First-principles data

formula & space group & theory & Wulff area ratio A$_{hkl}$/A$_{total}$ for the dominant form [%] \\
\hline
BaHf6Ta2Sb4S24 & P1 & r2SCAN & 56 \\